Within DFT-r2SCAN, an In atom (bonded to 5 O; 3.31 Å from the defect) at an O vacancy with one H 3.7 Å away (charge -1; as H on metal; the missing O was bonded to 1 In and 2 Ga; the metals nearest to the vacant site are In at 1.5 Å, In at 2.0 Å, In at 2.4 Å, In at 3.3 Å and Ga at 3.3 Å) in non-crystalline In-Ga oxide of metal composition In:Ga = 1:1 (remark: not checked against measurements; a learned potential made the glass; it may ionize in a larger cell; metals trap two of the electrons, and in HSE06 such forms are almost never as stable as charge +1; without the cell's charged background, about 0.2 eV higher per unit of positive charge; with the core hole its sign may differ) is found to have an initial-state In 1s binding-energy shift (relative to its element's mean in the defect-free film) of 0.10 eV and an initial-state In 1s binding-energy shift (relative to the same atom without the defect) of 0.05 eV.
Within rev-vdW-DF2, the reaction Rh(cod)(Cp)* → Rh(cod)* + (Cp)* on Rh(211) precovered with 7.9 NH per nm² (1.78 nm² cell, cod: 1,5-cyclooctadiene) (remark: this method missed its lab check on clean surfaces' barriers; it binds differently on the clean surface) is found to have an energy of the transition state less that on the clean surface, both relative to the gas of 4.01 eV.
Within RPBE on rescaled rev-vdW-DF2 geometries, inward diffusion of N at the Si-terminated (021) facet of C49-TiSi$_2$ (axes a < c < b, the most weakly bound atom of an adsorbed layer of 9.8 N atoms/nm² (8 per cell), with the others left on the surface, from its most stable site on the surface to that up to 2.37 Å deep) (remark: not checked against measurements; the real surface would probably be partly covered by its own adatoms; the layer reconstructs the surface, and other reconstructions may be lower; metastable, as a structure with one of the layer's atoms under the surface lies lower; a lower route may have been missed; the highest saddle may be that of a move along the surface; not the effective barrier, as the route passes a lower minimum that would trap the atom) is found to have an energy of the saddle point relative to the starting site (without zero-point energy) of 0.48 eV.
Within DFT-HSE06, H_i near the SiO$_2$/4H-SiC(0001) and (000-1) interfaces (structure model 3) (SiO$_2$/4H-SiC(0001) Si-face interface 1, 3.1 Å into the amorphous SiO$_2$, neighbours 1 O at q = +1 and 1 Si at q = -1) (remark: one site in one model; its depth differs with its charge; this method missed its lab check) is found to have a transition level above valence band of 4H-SiC (+1/-1) of 2.02 eV, a transition level below conduction band of 4H-SiC (+1/-1) of 1.12 eV, a transition level above valence band of amorphous SiO2 (+1/-1) of 4.63 eV and a transition level below conduction band of amorphous SiO2 (+1/-1) of 2.84 eV.
Be on Al's site in α-Al2O3 (space group R-3c) (charge +2, spin 3/2, about C3 symmetry, nucleus: O with 3 Al at 1.89 to 2.00 Å, with the most spin, mean of 3 alike) was studied in DFT-HSE06, where its net p spin on the atom (in its PAW sphere) equals 0.643 electrons.
Within PBEsol (partly with r2SCAN force constants) + T-matrix and Boltzmann transport, niobium incorporated on the silicon sublattice (Nb$_{Si}$) in 4H-CSi (4H, site Si_k, q = -1, 2S = 2, no phonon-carrier scattering, directional avg.) (remark: the same calculation in r2SCAN missed its lab check on dopants that give free carriers; the defect's scattering is probably a little low; leaves out scattering by the defect's spin or reorientation; rough, as its electronic state depends on the k-points; sensitive to a small gap between the defect's levels) is found to have a lattice thermal conductivity at 300 K (1e17 defects/cm³) of 420 W/(m K), a lattice thermal conductivity at 300 K (1e18 defects/cm³) of 387 W/(m K), a lattice thermal conductivity at 300 K (1e19 defects/cm³) of 290 W/(m K) and a lattice thermal conductivity at 300 K (1e20 defects/cm³) of 151 W/(m K).
the gas-phase dissociation Co(acac)(C4H6) → Co(acac) + 1,3-C4H6 (acac: acetylacetonato, ligand: butadiene) was studied in PBE0-D3(BJ)//ωB97X-D3(BJ) (remark: not checked against measurements), where its bond dissociation energy at 0 K equals 2.09 eV.
The reaction Si-H* + Sn(iPr)(NMe2)3 → Si-Sn(iPr)(NMe2)2* + HNMe2 (ligand exchange on a hydrogen-ended surface) on H/Si(100)-(2×1) with one H at each end of every dimer (cell area 1.18 nm²) was studied in HSE06-D3(BJ)//r2SCAN+rVV10 (remark: not checked against measurements), where its activation barrier (from the adsorbed state) equals 0.38 eV, its transition-state energy (relative to the separated reactants) equals -0.43 eV and its reverse barrier (from the adsorbed products) equals 0.29 eV.
An In atom (bonded to 6 O; 3.45 Å from the defect) at an O vacancy (charge +2; the missing O was bonded to 1 Ga and 3 Zn; nearest metals Zn at 2.0 Å, Zn at 2.0 Å, Ga at 2.2 Å, Zn at 2.8 Å and Ga at 3.0 Å) in amorphous In-Ga-Zn oxide (In:Ga:Zn = 1:3:6) was studied in HSE06 on r2SCAN geometries (remark: such values missed their lab check, which had only other elements; a learned potential made the glass; includes a lasting rearrangement of the glass), where its quadrupole coupling C_Q of ¹¹⁵In equals 247 MHz.
Co impurity at the fcc Ir Σ9 (221)[1$\bar{1}$0] symmetric tilt GB (Ir-site substitution, solute areal density 2.25 nm⁻²) was studied in LDA + Landauer transport (remark: the same calculation in r2SCAN missed its lab check on pure metals' clean boundaries; the functionals differ widely on the added resistance; what a magnetic solute adds depends strongly on the functional; may not be converged), where its specific resistance of one spin channel alone (spin up) equals 1.40 fΩ m² and its specific resistance of one spin channel alone (spin down) equals 1.25 fΩ m².
Within ωB97X-D3(BJ), the gas-phase protolysis TaH2I3 + H2 → TaH3I2 + HI is found to have an activation entropy at 298 K and 1 bar (from separated reactants, singlet path) of -104.6 J/(mol K) and a zero-point contribution to the activation enthalpy (from separated reactants, singlet path) of 5.4 kJ/mol.
Within HSE06 ΔSCF on r2SCAN geometries, a complex of a phosphorus vacancy defect and cadmium incorporated on the gallium sublattice (Vac$_{P}$–Cd$_{Ga}$) in zinc-blende GaP (charge +2, atom: Cd with 3 P at 2.45 Å, part of the defect) (remark: such values missed their lab check, which had only other elements; one k-point can split like atoms by about 0.3 eV) is found to have a core-level Cd 3d binding-energy shift (relative to Cd on Ga's site at charge -1) of 1.52 eV.
the exchange reaction TiF$_4$(g) + SnCl$_4$(g) → TiClF$_3$(g) + SnCl$_3$F(g) was studied in transition-state theory with Eckart tunneling on r2SCAN-D4//ωB97X-D3(BJ) (remark: not checked against measurements), where its log10 of the rate constant in cm³ molecule⁻¹ s⁻¹ (100 °C, high-pressure limit) equals -17.3, its log10 of the rate constant in cm³ molecule⁻¹ s⁻¹ (200 °C, high-pressure limit) equals -16.6, its log10 of the rate constant in cm³ molecule⁻¹ s⁻¹ (300 °C, high-pressure limit) equals -16.2 and its log10 of the rate constant in cm³ molecule⁻¹ s⁻¹ (400 °C, high-pressure limit) equals -15.8.
Within DD-PBE0 on HSE06 geometries, B on Al's site next to Y on Al's site in wurtzite AlN (space group P63mc) (charge -1, spin 1/2, about Cs symmetry, nucleus: Al with 4 N at 1.88 to 1.92 Å and 1 B at 2.39 Å, 2.39 Å from the atom with the most spin, mean of 2 alike) (remark: the isotropic part lacks core polarization) is found to have an isotropic ²⁷Al hyperfine coupling a of -8.42 MHz and an axial ²⁷Al hyperfine coupling b (A∥ = a + 2b) of 7.68 MHz.
A complex of calcium incorporated on the gallium sublattice and beryllium incorporated on the gallium sublattice (Ca$_{Ga}$–Be$_{Ga}$) in wurtzite GaN (space group No. 186) (net magnetization 1 μB (q = +1), 0 μB (q = 0)) was studied in DD-r2SCAN (remark: from an extrapolated curve; such values missed their lab check), where its relaxation energy (charge +1, from the geometry of charge 0) equals 0.97 eV and its Huang Rhys factor (charge +1, from the geometry of charge 0) equals 19.
the exchange reaction RhH(CO)$_4$(g) + Ga(CH$_3$)$_3$(g) → Rh(CH$_3$)(CO)$_4$(g) + GaH(CH$_3$)$_2$(g) was studied in transition-state theory with Eckart tunneling on PW6B95-D3(BJ)//ωB97X-D3(BJ) (remark: not checked against measurements; a far lower saddle may exist), where its log10 of the rate constant in cm³ molecule⁻¹ s⁻¹ (100 °C, high-pressure limit) equals -38.4, its log10 of the rate constant in cm³ molecule⁻¹ s⁻¹ (200 °C, high-pressure limit) equals -33.5, its log10 of the rate constant in cm³ molecule⁻¹ s⁻¹ (300 °C, high-pressure limit) equals -30.2 and its log10 of the rate constant in cm³ molecule⁻¹ s⁻¹ (400 °C, high-pressure limit) equals -27.9.
Within DD-PBE0 on HSE06 geometries, a complex of titanium incorporated on the hafnium sublattice and lanthanum incorporated on the hafnium sublattice (Ti$_{Hf}$–La$_{Hf}$) in ordered Hf$_{0.5}$Zr$_{0.5}$O$_2$ (space group No. 7) (polar orthorhombic phase, Hf and Zr in alternate (001) planes, charge 0, spin 1/2, about C1 symmetry, nucleus: Zr with 7 O at 2.03 to 2.29 Å, 2.26 Å from the atom with the most spin) (remark: not checked against measurements; a lower, rearranged state exists) is found to have a quadrupole coupling eQVzz/h of ⁹¹Zr of -32.4 MHz.
Within DFT-PBEsol, Ge+Sn co-substituted ZrO$_2$ with the tetragonal P42/nmc structure (cation-site fractions: 6.25% Ge, 6.25% Sn) (no applied stress, one SQS realization with cell contents Zr$_{28}$Ge$_2$Sn$_2$O$_{64}$) (remark: not checked against measurements; the cell is held, and may deform if free) is found to have a mean optical permittivity of 5.47.
Within PBEsol + Kubo-Greenwood, chemical (antisite) disorder in orthorhombic LuSi (space group No. 63) (long-range order parameter S = 0.75, with 1 fully ordered and 0 fully disordered, static lattice, directionally averaged) (remark: not checked against measurements; the lattice partly rebuilt itself on relaxing; a cell changed shape, which a film might not allow; not fully relaxed) is found to have a residual resistivity of 190 μΩ cm.
the Si(OH)$_2$-O Si-O bond of the ring Si(OH)$_2$O(SiH$_2$O)$_2$ (a strained SiO$_2$ cluster model) cleaved by HF with HCl in water (3 extra explicit H2O, [preassociated etchant] = 1 M, associative mechanism) was studied in PBE0-D3(BJ)/SMD//B3LYP-D4 (remark: this method missed its lab check), where its Gibbs energy of the reactant complex relative to the separated reactants (25 °C) equals 13.8 kJ/mol, its Gibbs energy of the first transition state relative to the separated reactants (Si-F forms and H transfer, 25 °C) equals 63.0 kJ/mol, its Gibbs energy of the first intermediate relative to the separated reactants (adduct, 25 °C) equals 39.1 kJ/mol, its Gibbs energy of the second intermediate relative to the separated reactants (adduct, 25 °C) equals 46.0 kJ/mol and its Gibbs energy of the product complex relative to the separated reactants (25 °C) equals -13.7 kJ/mol.
Within rev-vdW-DF2, the surface reaction CH$_3$N_ads → CH$_2$N_ads + H_ads on NiSi(010) terminated by both Ni and Si atoms (axis convention b < a < c) (remark: not checked against measurements) is found to have a reaction energy (each species adsorbed separately) of 0.47 eV.
Gold incorporated on the zirconium sublattice (Au$_{Zr}$) in m-O$_2$Zr (spin-polarized, total moment 1 μB at charge state +2 and 0 μB at charge state +1, not the lowest-energy structure but a metastable one at charge state +1) was studied in DFT-HSE06 (remark: such values missed their lab check), where its effective phonon energy (charge +2, along the +2/+1 configuration coordinate) equals 34 meV, its relaxation energy (charge +1, from the geometry of charge +2) equals 1.18 eV, its Huang Rhys factor (charge +1, from the geometry of charge +2) equals 27, its effective phonon energy (charge +1, along the +2/+1 configuration coordinate) equals 38 meV and its emission width at 0 K (electron capture at charge +2) equals 0.56 eV.
Within r2SCAN+rVV10, the reaction Hf-O + H2S → Hf-SH + H-O of one molecule with one Hf-O bond in HfO$_2$ in non-crystalline form (in the activated complex formed at one typical 2.01 Å bond, where the attacked Hf has 5 O ligands and the departing O binds 3 Hf at 104° and 137° to that bond) (remark: a learned potential made the glass; other bonds change too; the attacked bond doesn't fully break) is found to have an imaginary wavenumber with the rest of the glass held still of 638 cm-1, a distance from the attacked Hf to the leaving O of 2.10 Å, a distance from the attacked Hf to the molecule's S of 2.71 Å, a distance from the molecule's S to the transferred H of 1.51 Å and a distance from the leaving O to the transferred H of 1.39 Å.
Nickel incorporated on the lanthanum sublattice (Ni$_{La}$) in hexagonal La$_2$O$_3$ (net magnetization 1 μB (q = -2), 0 μB (q = -3)) was studied in HISS (remark: it has rearranged away from the named sites; a lower electronic state was found; this method missed its lab check), where its transition level above valence band (-2/-3) equals 5.32 eV and its transition level below conduction band (-2/-3) equals 0.57 eV.
one F atom on free-standing single-layer 1H-WS$_2$ with an opposite-face S divacancy of minimal separation was studied in r2SCAN+rVV10 (remark: r2SCAN+rVV10 missed the one such barrier measured; bonds of the sheet break open), where its energy relative to the free atom (at the transition state for passing through) equals -1.13 eV, its energy relative to ½ F2 (at the transition state for passing through) equals -0.29 eV and its energy relative to an adatom on the pristine sheet (at the transition state for passing through) equals 0.18 eV.
An N atom (in C6H20N4Ta; bonded to 2 C and Ta; accepting an H bond from O) of the adsorbed product of the step O-Ta(NMe2)4* + NH3 → O-Ta(NH2)(NMe2)3* + HNMe2 (earlier: Ta(NMe2)5 binds at O-H and loses NMe2 as HNMe2) on α-cristobalite SiO2(101) with 4.9 single silanols per nm² (coverage 0.61 per nm²) was studied in HSE06 ΔSCF on r2SCAN+rVV10 geometries (remark: its lab check passed, but had no case like this; the product may have lower forms), where its core-level N 1s binding energy (from the vacuum level of the adsorbate-free surface, calibrated to one measured line) equals 404.24 eV.
the crystal-to-vapor transition 1/2 Pt$_2$(CO)$_2$Cl$_4$ → PtCCl$_2$O (molecular solid, space group: P42/m, formula units per primitive cell: 2) was studied in rev-vdW-DF2 (remark: this method missed its lab check on differences between like compounds; this functional's sublimation energies depend on the pseudopotentials), where its static sublimation energy (no vibrations) equals 159.5 kJ/mol and its sublimation enthalpy at 298 K equals 154.0 kJ/mol.
Within HSE06 ΔSCF, an N atom (bonded to 3 Al at 1.81 to 1.82 Å; 0.0 Å from the defect's centre; 1.3 Å into the Al0.25Ga0.75N from the interface at the N face (000-1) of Al0.25Ga0.75N) at an N dangling bond (backed by three Al) (charge -1; 1.3 Å into the Al0.25Ga0.75N from the interface at the N face (000-1) of Al0.25Ga0.75N) in a stack of Al2O3 on Al0.25Ga0.75N(0001) (remark: atoms' shifts narrowly missed their lab check; one small model of the interface; the glass has partly ordered) is found to have a core-level N 1s binding-energy shift (relative to the same atom without the defect) of -2.88 eV.
Within DD-r2SCAN + one-dimensional multiphonon theory with HSE06 coupling, manganese incorporated on the titanium sublattice (Mn$_{Ti}$) in tetragonal O$_3$SrTi (net magnetization 3 μB (q = 0), 4 μB (q = -1)) (remark: depends on the cell's size; may include a distortion of the host itself; such values missed their lab check badly, and real capture can be far faster) is found to have a direct multiphonon capture cross-section at 300 K (electron capture at charge 0) of 5.9e-16 cm².
An O atom (bonded to 3 In, 1 Ga and 1 Zn; to 3 In and 1 Zn without the defect; 3.27 Å from the defect) at interstitial H (charge +1; as a hydroxyl; nearest metals Ga at 2.7 Å, In at 2.7 Å, In at 2.8 Å, In at 2.9 Å and In at 3.0 Å) in In-Ga-Zn oxide (amorphous, 4:1:1 metal atomic ratio) was studied in DFT-r2SCAN (remark: such values missed their lab check; a learned potential made the glass; includes a lasting rearrangement of the glass), where its quadrupole coupling C_Q of ¹⁷O equals 3.09 MHz and its field-gradient asymmetry η equals 0.22.
the elementary reaction ZrI4(ads) + AlCl3(ads) → AlCl3I(ads) + ZrI3(ads) on the Al-terminated (110) surface of ZrAl3 (D0_23) was studied in harmonic transition-state theory on r2SCAN+rVV10//rev-vdW-DF2 (remark: the same calculation in rev-vdW-DF2 missed its lab check on barriers), where its log10 of the forward rate constant in s⁻¹ (200 °C, per site at unit coverages) equals -9.6, its log10 of the forward rate constant in s⁻¹ (300 °C, per site at unit coverages) equals -5.8, its log10 of the forward rate constant in s⁻¹ (400 °C, per site at unit coverages) equals -3.1 and its log10 of the backward rate constant in s⁻¹ (300 °C, per site at unit coverages) equals 5.0.
one O atom on free-standing monolayer h-BN with a single B vacancy whose 3 rim atoms are replaced by O (saddle-point configuration for penetration) was studied in r2SCAN+rVV10 (remark: bonds of the sheet break open; changing places with one of the sheet's atoms may be far easier), where its deformation energy of the sheet equals 5.55 eV and its net spin moment equals 0.00 μB.